Simulation summary

Crystal  Space group  System  observed  Functional  Remark  Result
NbTaS4  #10  -  -  optB86b-vdW  -  cell volume per atom 19 A^3/atom
HgCs2F4  #139  -  -  DFT-r2SCAN  without LO-TO splitting  ω_max(Γ) 342 cm⁻¹
dolomite-type barium titanium borate  #148  gap: G0W0  -  the Bethe-Salpeter equation (on r²SCAN's bands, from G0W0's gap)  -  theoretical first bright exciton energy (based on the G0W0 gap) 4.32 eV
lanthanum monoxide  #129  -  LaO (NaCl type, Fm-3m): resistivity 270 μΩ cm (300 K)  DFT-r2SCAN  -  electrical resistivity at 300 K 32 μΩ-cm
Cs7S4I8  #21  -  -  r²SCAN+rVV10  -  net magnetization 0.0 μ_B/atom
Li4SiS4  Pnma  -  -  r²SCAN with independent particles and HSE06's gap, at 589 nm  -  birefringence Δn at 589 nm for a photon energy below the direct gap 0.043; n at 589 nm (for ħω < direct Eg) 2.06
Pd2RhTh  #63  -  -  DFT-r2SCAN  -  formation energy from the elements -0.9 eV atom⁻¹
MoTiS2  #187  -  -  DFT-r2SCAN  -  phonon-limited resistivity at 300 K along the most conductive direction (r2SCAN) 27.60 μΩ-cm; resistivity anisotropy ρ_max/ρ_min (r2SCAN) 1.69; Ziman resistivity ρe-ph at T = 77 K (r²SCAN) 5.55 μΩ-cm; temperature coefficient of resistivity (TCR) due to electron-phonon scattering at 300 K, calculated with r2SCAN 0.38 % per K; Drude mean free time of electrons at 300 K from the r2SCAN functional 6.1 fs; plasma energy ħω_p (r2SCAN) 4.61 eV
LiScO2  I41/amd  -  -  DFT-HSE06  -  theoretical smallest valence-to-conduction band separation at the same k-point 5.75 eV
CrB-type tantalum monoboride  -  -  -  DFT-r2SCAN  -  line resistivity at 8 nm linewidth and 300 K (square cross-section, r2SCAN) 22.7 μΩ-cm
Ga3CaLi  #166  -  -  DFT-r2SCAN  -  phonon-limited resistivity at 300 K along the most conductive direction (r2SCAN) 53.23 μΩ-cm; resistivity anisotropy ρ_max/ρ_min (r2SCAN) 1.42; Ziman resistivity ρe-ph at T = 77 K (r²SCAN) 9.42 μΩ-cm; temperature coefficient of resistivity (TCR) due to electron-phonon scattering at 300 K, calculated with r2SCAN 0.362 % per K; Drude mean free time of electrons at 300 K from the r2SCAN functional 21.5 fs; plasma energy ħω_p (r2SCAN) 1.96 eV
BaTl4Cl6  #123  -  -  r²SCAN+rVV10  -  pressure derivative of the average refractive index (dn/dP) 27.91 10⁻³ per GPa; maximum stress-optic coefficient 28.8 per TPa; maximum acousto-optical figure of merit n⁶p²/(ρv³) for longitudinal sound waves 46.45 10⁻¹⁵ s³/kg; maximum n⁷p²/(ρv) for Brillouin scattering 373.6 10⁻⁹ m² s/kg
PtPdLi2  #44  -  -  DFT-r2SCAN  -  cell volume per atom 14 A^3/atom
lithium thulium oxide  #141  -  -  r²SCAN, of the electrons alone  -  refractive index 1.873; double refraction 0.018
trigonal iron thiogallate  -  -  -  DFT-r2SCAN  -  site magnetic moment (max.) 3.44 μB; net magnetization 0.00 T; ferromagnetic stabilization energy relative to the lowest competing magnetic order -9 meV per magnetic atom
Ga2I3  #148  -  -  r²SCAN+rVV10  -  theoretical smallest valence-to-conduction band separation at the same k-point 2.56 eV
Li4O2F3  #187  -  -  DFT-r2SCAN  -  formation energy from the elements -2.4 eV atom⁻¹
lithium hafnate  #15  -  -  DFT-HSE06  -  net magnetization 0.0 μ_B/atom
ZnSbAsO6  #149  -  -  DFT-HSE06  -  theoretical band gap Eg 3.9 eV
BPH4  Amm2  -  -  r²SCAN+rVV10  -  net magnetization 0.0 μ_B/atom
2H-tungsten sulfoselenide  -  -  -  DFT-r2SCAN  -  static relative permittivity 11
In2GaSbSe3  P3m1  -  -  r²SCAN+rVV10  -  electron band mass 0.11 m_0
cadmium(II) sulfide  #156  -  -  HSE06+D3  -  net magnetization 0.0 μ_B/atom
L10 PdNi  -  -  -  DFT-r2SCAN  -  cell volume per atom 13 A^3/atom